Simulation summary

3R-CuGaO2 by r²SCAN0 (remark: the highest of several in any direction) -> longitudinal optical phonon frequency at the Γ point 792 cm-1